Computed values

amorphous Ga-Zn oxide (Ga:Zn = 1:2), Zn atom (bonded to 5 O; 2.35 Å from the defect) at interstitial H (charge -1; as a hydroxyl; nearest metals Zn at 2.2 Å, Zn at 2.4 Å, Zn at 2.4 Å, Zn at 2.4 Å and Zn at 2.7 Å) by LAK on r2SCAN geometries (remark: such values missed their lab check; a learned potential made the glass; metals trap two of the electrons, and in HSE06 such forms are almost never as stable as charge +1; includes a lasting rearrangement of the glass) → ⁶⁷Zn NQCC (C_Q) -17.2 MHz